Simulation summary

Compound	Space group	System	Functional	Remark	Result
K₄Na₂PAs	P-6m2, no. 187	-	PET-MAD-S 1.6 (machine-learned potential)	-	frequency of the lowest Γ-point optical mode (negative values denote imaginary frequencies) 63.13 cm-1
Na₂WO₂F₄	C2/m, no. 12	-	r2SCAN+D3(BJ)	-	frequency of the lowest Γ-point optical mode (negative values denote imaginary frequencies) -103.4 cm-1; mean electronic dielectric constant ε_∞ 2.347; orientationally averaged refractive index in the long-wavelength limit 1.532
AlBrI2	P-1	-	BEEF-vdW	-	frequency of the lowest Γ-point optical mode (negative values denote imaginary frequencies) 18.37 cm-1
Zr8LiPdAg2	I4/mmm	+3% shear strain between [100] and [001]	PET-OMat-S (machine-learned potential)	-	frequency of the lowest Γ-point optical mode (negative values denote imaginary frequencies) 63.55 cm-1
Y₂AgGe	Amm2, no. 38	-	DFT-PBEsol	-	frequency of the lowest Γ-point optical mode (negative values denote imaginary frequencies) 86.29 cm-1; λ_e-ph 0.239; 300 K electron mean free path 5.392 nm
BeTe (beryllium telluride)	P4₂/mnm, no. 136	-	DFT-r2SCAN	-	frequency of the lowest Γ-point optical mode (negative values denote imaginary frequencies) 24.44 cm-1; κ_l,avg (300 K) 26.49 W/(m K); κ_ph(300 K) perpendicular to the c axis 20.85 W/(m K); κ_ph ∥ c at 300 K 37.77 W/(m K); lattice thermal conductivity (κ_xx + κ_yy + κ_zz)/3 at 300 K with one isotope per element 32.27 W/(m K)
Li₂Cd₂PAs	R3m, no. 160	-	DFT-PBEsol	-	frequency of the lowest Γ-point optical mode (negative values denote imaginary frequencies) 58.63 cm-1; κ_l,avg (300 K) 4.134 W/(m K); κ_ph(300 K) perpendicular to the c axis 4.169 W/(m K); κ_ph ∥ c at 300 K 4.063 W/(m K); lattice thermal conductivity (κ_xx + κ_yy + κ_zz)/3 at 300 K with one isotope per element 4.202 W/(m K)
Ti₄C₂SSe	P-6m2, no. 187	-	MACE-MPA-0 (machine-learned potential)	-	frequency of the lowest Γ-point optical mode (negative values denote imaginary frequencies) 116.9 cm-1
Cd₂SrAs₂	P-3m1, no. 164	-	DFT-PBEsol	-	frequency of the lowest Γ-point optical mode (negative values denote imaginary frequencies) 59.55 cm-1
CoIr₃Sb₄Se₄	R3, no. 146	-	DFT-PBEsol	-	frequency of the lowest Γ-point optical mode (negative values denote imaginary frequencies) 97.72 cm-1
Mg₃ZnZr₄Bi₄	I4mm, no. 107	-	DFT-r2SCAN	-	frequency of the lowest Γ-point optical mode (negative values denote imaginary frequencies) 65.35 cm-1
Rb₂AgRhH₆	P-3m1, no. 164	-1.5% biaxial strain in the (0001) plane	r2SCAN+D3(BJ)-ATM	-	frequency of the lowest Γ-point optical mode (negative values denote imaginary frequencies) 20.23 cm-1; mean electronic dielectric constant ε_∞ 3.525; orientationally averaged refractive index in the long-wavelength limit 1.878; optical birefringence (extraordinary minus ordinary) 0.392
Ga₂AlBAs₄	P3m1, no. 156	-	PET-OMat-S (machine-learned potential)	-	frequency of the lowest Γ-point optical mode (negative values denote imaginary frequencies) 50.02 cm-1
Ta2Nb2AsN3	Pmm2	-0.8% biaxial strain in the (001) plane	DFT-PBEsol	-	frequency of the lowest Γ-point optical mode (negative values denote imaginary frequencies) 78.81 cm-1
CdHgZn2S4	R3m	-4.5% uniaxial strain along [11-20], other dimensions held	MACE-MPA-0 (machine-learned potential)	-	frequency of the lowest Γ-point optical mode (negative values denote imaginary frequencies) 21.11 cm-1
Ag₄Pt₂InAl	P-6m2, no. 187	-	DFT-HSE06	-	frequency of the lowest Γ-point optical mode (negative values denote imaginary frequencies) 23.82 cm-1
Cd₂Zn₅S₅Te₂	R3m, no. 160	-	DFT-r2SCAN	-	frequency of the lowest Γ-point optical mode (negative values denote imaginary frequencies) 26.17 cm-1
Y2B	R-3m	-	SOGGA	-	frequency of the lowest Γ-point optical mode (negative values denote imaginary frequencies) 113.0 cm-1
Ga₂SeS	P3m1, no. 156	+1.5% uniaxial strain along [1-100]	r2SCAN+D3(BJ)	-	frequency of the lowest Γ-point optical mode (negative values denote imaginary frequencies) 19.70 cm-1
CoWN₂	P6₃mc, no. 186	-	DFT-HSE06	not the ground state	frequency of the lowest Γ-point optical mode (negative values denote imaginary frequencies) 33.26 cm-1
cubic BaFeO₃	-	+2.4% biaxial strain in the (111) plane	PET-OMat-S (machine-learned potential)	-	frequency of the lowest Γ-point optical mode (negative values denote imaginary frequencies) 144.3 cm-1
RhPt₂Cu	Pmmm, no. 47	on the lattice of CoPt2Cu	SevenNet-0 (machine-learned potential)	-	frequency of the lowest Γ-point optical mode (negative values denote imaginary frequencies) 72.02 cm-1
hexagonal boron nitride	-	-1.5% uniaxial strain along [1-100]	GFN1-xTB (tight binding)	-	frequency of the lowest Γ-point optical mode (negative values denote imaginary frequencies) 10.77 cm-1
CsNCO	R3m	-	MACE-MPA-0 (machine-learned potential)	-	frequency of the lowest Γ-point optical mode (negative values denote imaginary frequencies) 86.82 cm-1